Simulation summary

Within DD-RSH-CAM, copper replacing aluminum in luzonite Ga₀.₇₅Al₀.₂₅As (an ordered alloy) (remark: less sure for a partly filled d or f shell; this method missed its lab check) is found to have an ε(0/-1) − Ev of 0.01 eV, an Ec − ε(0/-1) of 1.88 eV, an ε(-1/-2) − Ev of 1.12 eV and an Ec − ε(-1/-2) of 0.77 eV.
Rhenium replacing zirconium in ZrO₂ in No. 29 was studied in r2SCAN with HSE06 band edges (remark: spin-orbit coupling matters here, and is left out; less sure for a partly filled d or f shell; an unsure finite-size correction; the host's gap may be too narrow), where its ε(-3/-5) − Ev equals 4.76 eV and its Ec − ε(-3/-5) equals 0.74 eV.
Within dielectric-dependent range-separated hybrid r2SCAN, Bi on B's site beside a vacancy of N in free-standing monolayer h-BN (remark: such values missed their lab check) is found to have an ε(+1/0) − Ev of 2.90 eV, an ε(+1/0) vs. vacuum of -4.95 eV, an ε(0/-1) − Ev of 5.07 eV and an ε(0/-1) vs. vacuum of -2.78 eV.
Au on Al's site in Al7BN8 in Cm (an ordered alloy, on the 4b site with 4 N neighbours at a mean 1.90 Å) was studied in DFT-HSE06 (remark: spin-orbit coupling matters here, and is left out; less sure for a partly filled d or f shell; a charge may not be stable; the host's gap may be too narrow), where its ε(+2/+1) − Ev equals 0.21 eV, its Ec − ε(+2/+1) equals 4.84 eV, its ε(0/-1) − Ev equals 2.33 eV, its Ec − ε(0/-1) equals 2.72 eV, its ε(-1/-2) − Ev equals 2.37 eV and its Ec − ε(-1/-2) equals 2.67 eV.
The zinc–vacancy complex (Zn_{Ga}–V_{N}) in GaN (net spin 1 μB at charge +1 and 0 μB at charge 0) was studied in HISS (remark: one charge is never the lowest (negative U); this method missed its lab check), where its ε(+1/0) − Ev equals 1.33 eV and its Ec − ε(+1/0) equals 2.73 eV.
Within r2SCAN with HSE06 band edges, nickel replacing gallium in ordered Ga₀.₈₇₅Al₀.₁₂₅As in No. 216 (an ordered alloy, on the 4a site with 4 As neighbours at a mean 2.46 Å) (remark: spin-orbit coupling matters here, and is left out; less sure for a partly filled d or f shell; a charge may not be stable; this method missed its lab check) is found to have an ε(-1/-2) − Ev of 1.29 eV and an Ec − ε(-1/-2) of 0.19 eV.
The magnesium–vacancy complex (Mg_{Si}–V_{Si}) in 4H-SiC (on the quasi-cubic site of Si and the quasi-cubic site of Si, net spin 0 μB at charge 0 and 1 μB at charge -1, in a metastable form at charge -1) was studied in DFT-HSE06 (remark: the same atoms are lower as another defect; the spin is unsure; may be a broken-symmetry spin state), where its ε(0/-1) − Ev equals 1.64 eV and its Ec − ε(0/-1) equals 1.50 eV.
Within r2SCAN with HSE06 band edges, rhenium replacing hafnium in ordered Hf₀.₅Zr₀.₅O₂ in No. 65 (remark: spin-orbit coupling matters here, and is left out; less sure for a partly filled d or f shell; the host's gap may be too narrow) is found to have an ε(+3/+2) − Ev of 1.66 eV, an Ec − ε(+3/+2) of 3.64 eV, an ε(+2/+1) − Ev of 2.21 eV, an Ec − ε(+2/+1) of 3.09 eV, an ε(+1/0) − Ev of 2.47 eV and an Ec − ε(+1/0) of 2.83 eV.
Within DD-r2SCAN, the nitrogen–yttrium complex (N_{O}–Y_{Zr}) in zircon-type ZrSiO₄ (in its lowest form at each charge) (remark: the pair may not be bound; not checked against measurements) is found to have an ε(-1/-2) − Ev of 3.81 eV, a d(ET − EV)/dp, -1/-2 level of 8 meV/GPa and a ∂(E_CBM − ε(-1/-2))/∂P of 19 meV/GPa.
Within DD-r2SCAN, the hydrogen interstitial in cubic Sc₂O₃ in No. 206 (net spin 0 μB at charge +1 and 1 μB at charge 0) (remark: one charge is never the lowest (negative U)) is found to have an ε(+1/0) − Ev of 5.84 eV and an Ec − ε(+1/0) of 0.87 eV.
Carbon replacing fluorine in α-CaF₂ was studied in r2SCAN with HSE06 band edges (remark: a charge may not be stable; an unsure finite-size correction; the host's gap may be too narrow), where its ε(-2/-3) − Ev equals 9.38 eV and its Ec − ε(-2/-3) equals 0.07 eV.
Within DD-RSH-CAM, manganese replacing magnesium in rutile MgF₂ in No. 136 (remark: less sure for a partly filled d or f shell; the host's gap may be too wide; this method missed its lab check) is found to have an ε(+1/0) − Ev of 6.10 eV, an Ec − ε(+1/0) of 8.12 eV, an ε(0/-1) − Ev of 13.97 eV and an Ec − ε(0/-1) of 0.24 eV.
Within DFT-HSE06, the tin–zinc complex (Sn_{In}–Zn_{Ga}) in ZnGaInO₄ in No. 10 (with its cations ordered, on the In site with 6 O neighbours at a mean 2.19 Å, net spin 1 μB at charge +1 and 0 μB at charge 0) is found to have an ε(+1/0) − Ev of 0.38 eV and an Ec − ε(+1/0) of 2.64 eV.
Within DFT-HSE06, tantalum replacing gallium in CuAu-type In₀.₅Ga₀.₅As (net spin 0 μB at charge +2 and 1 μB at charge +1) is found to have an ε(+2/+1) − Ev of 0.13 eV and an Ec − ε(+2/+1) of 0.50 eV.
Within DFT-HSE06, N on O's site in rhombohedral LaAlO3 in R-3c (net spin 1 μB at charge 0 and 0 μB at charge -1) is found to have an ε(0/-1) − Ev of 1.94 eV and an Ec − ε(0/-1) of 3.52 eV.
Within DFT-r2SCAN, platinum replacing indium in InP (in its lowest form at each charge) (remark: the spin is unsure) is found to have an ε(0/-1) − Ev of 0.69 eV, a d(ET − EV)/dp, 0/-1 level of -4 meV/GPa and a ∂(E_CBM − ε(0/-1))/∂P of 89 meV/GPa.
Within r2SCAN+rVV10, Ag adatom defect on a suspended 1T-HfS₂ monolayer (remark: a shallow level, mostly set by the cell's size; depends on the cell's size; such values missed their lab check) is found to have an ε(+1/0) − Ev of 1.40 eV, an Ec − ε(+1/0) of 0.23 eV and an ε(+1/0) vs. vacuum of -5.31 eV.
Within r2SCAN with HSE06 band edges, sodium replacing silicon in hafnon (HfSiO₄) (remark: an unsure finite-size correction; the host's gap may be too narrow; the carriers probably lie mostly on the host's atoms) is found to have an ε(-2/-3) − Ev of 2.67 eV and an Ec − ε(-2/-3) of 4.58 eV.
Ca on Al's site next to Zr on Al's site in wurtzite AlN in P63mc (in its lowest form at each charge) was studied in DFT-r2SCAN (remark: its two charges lie on unlike sites or axes; not checked against measurements), where its ε(+1/0) − Ev equals 0.22 eV, its d(ET − EV)/dp, +1/0 level equals 3 meV/GPa and its ∂(E_CBM − ε(+1/0))/∂P equals 39 meV/GPa.
Within DFT-r2SCAN, the sulfur–vacancy complex (S_{O}–V_{O}) in β-Ga₂O₃ in No. 12 (on the O site with 3 Ga neighbours at a mean 1.91 Å and the O site with 4 Ga neighbours at a mean 2.01 Å, net spin 0 μB at charge +2 and 1 μB at charge +1, in a metastable form at charge +1) (remark: one charge is never the lowest (negative U); one charge would lose its carrier to a band; this method missed its lab check) is found to have an ε(+2/+1) − Ev of 3.07 eV and an Ec − ε(+2/+1) of -0.05 eV.
C on Si's site next to N on Si's site in diamond cubic Si in Fd-3m (net spin 1 μB at charge 0 and 0 μB at charge -1) was studied in HISS (remark: this method missed its lab check), where its ε(0/-1) − Ev equals 0.83 eV and its Ec − ε(0/-1) equals 0.59 eV.
Within DD-RSH-CAM, nitrogen replacing selenium in ordered ZnSe₀.₂₅S₀.₇₅ in No. 215 (an ordered alloy) (remark: not converged with the cell's size; a lower state may be missing; a charge may not be stable; this method missed its lab check) is found to have an ε(+1/0) − Ev of 0.39 eV, an Ec − ε(+1/0) of 3.32 eV, an ε(0/-1) − Ev of 0.51 eV and an Ec − ε(0/-1) of 3.20 eV.
Interstitial Co in 2H-MoTe2 in P63/mmc was studied in r2SCAN+rVV10 with HSE06 band edges (remark: a lower state may be missing; less sure for a partly filled d or f shell), where its ε(+1/0) − Ev equals 0.39 eV, its Ec − ε(+1/0) equals 0.80 eV, its ε(0/-1) − Ev equals 0.81 eV and its Ec − ε(0/-1) equals 0.38 eV.
Within r2SCAN+rVV10 with HSE06 band edges, platinum replacing magnesium in ordered Mg₀.₇₅Cd₀.₂₅Te in No. 215 (an ordered alloy) (remark: spin-orbit coupling matters here, and is left out; less sure for a partly filled d or f shell; the host's gap may be too narrow) is found to have an ε(+1/0) − Ev of 0.68 eV, an Ec − ε(+1/0) of 2.08 eV, an ε(0/-1) − Ev of 1.67 eV and an Ec − ε(0/-1) of 1.09 eV.
The calcium–vacancy complex (Ca_{Hf}–V_{O}) in monoclinic HfO₂ in No. 14 (on the O site with 3 Hf neighbours at a mean 2.08 Å, net spin 0 μB at charge 0 and 1 μB at charge -1, in a metastable form at charge -1) was studied in DFT-r2SCAN (remark: this method missed its lab check), where its ε(0/-1) − Ev equals 3.54 eV and its Ec − ε(0/-1) equals 1.04 eV.
The phosphorus interstitial in orthorhombic YF₃ was studied in DFT-HSE06 (remark: a lower state may be missing; the host's gap may be too narrow; this method missed its lab check), where its ε(+3/+1) − Ev equals 4.96 eV, its Ec − ε(+3/+1) equals 5.26 eV, its ε(+1/0) − Ev equals 5.64 eV, its Ec − ε(+1/0) equals 4.59 eV, its ε(0/-1) − Ev equals 6.21 eV and its Ec − ε(0/-1) equals 4.01 eV.
Within G0W0@r2SCAN + r2SCAN+rVV10 relaxation energies, the zinc interstitial in ordered AlSb₀.₇₅As₀.₂₅ in No. 215 (an ordered alloy) (remark: a lower state may be missing; spin-orbit coupling matters here, and is left out; not converged with the cell's size; not checked against measurements) is found to have an ε(+1/0) − Ev of 0.87 eV.
Within HISS, bismuth replacing lanthanum in hexagonal La₂O₃ (net spin 0 μB at charge 0 and 1 μB at charge -1, in a metastable form at charge 0) (remark: one charge is never the lowest (negative U); this method missed its lab check) is found to have an ε(0/-1) − Ev of 4.62 eV and an Ec − ε(0/-1) of 1.27 eV.
Chlorine replacing arsenic in ordered AlSb₀.₅As₀.₅ in No. 115 (an ordered alloy) was studied in G0W0@r2SCAN + r2SCAN+rVV10 relaxation energies (remark: spin-orbit coupling matters here, and is left out; not converged with the cell's size; not checked against measurements), where its ε(+2/0) − Ev equals 0.79 eV.
Within DFT-HSE06, interstitial Ru in rhombohedral BaTiO3 in R3m (remark: not converged with the cell's size; a lower state may be missing; less sure for a partly filled d or f shell; a charge may not be stable; an unsure finite-size correction; the carriers may be the host's own; the host's gap is unsure; this method missed its lab check) is found to have an ε(+6/+5) − Ev of 0.05 eV and an Ec − ε(+6/+5) of 4.11 eV.
an extra Mo atom in hydrogenated amorphous silicon carbonitride (SiCN:H) with 21% H (mean over cells' lowest sites) was studied in HSE06 on r2SCAN geometries (remark: not checked against measurements; the glass is a bond-switching model; the guest binds to a flaw of the glass in some cells), where its ε(+3/+1) − Ev equals 0.59 eV and its ε(+1/0) − Ev equals 0.93 eV.
Tungsten replacing gallium in GaAs (in its lowest form at each charge) was studied in DD-r2SCAN (remark: the spin is unsure), where its ε(0/-1) − Ev equals 1.32 eV, its d(ET − EV)/dp, 0/-1 level equals -2 meV/GPa and its ∂(E_CBM − ε(0/-1))/∂P equals 116 meV/GPa.